First-principles data

| formula | system | functional | remark | C_Q(²H) [MHz] | EFG asymmetry parameter η |
|---|---|---|---|---|---|
| a-InGaZnO4 (low density, 5.53 g/cc) | H atom (neighbours Ga at 1.65 Å (which has 3 O), Zn at 1.76 Å (3 O); nearest O at 2.78 and 2.80 Å) at an O vacancy holding two H (charge 0; as two H on metals; the missing O was bonded to 1 In and 2 Ga; nearest metals Ga at 1.6 Å, In at 2.2 Å, Ga at 2.5 Å, Zn at 2.9 Å and Ga at 3.6 Å) | LAK on r2SCAN geometries | such values missed their lab check, which had only other elements; a learned potential made the glass | 0.077 | 0.18 |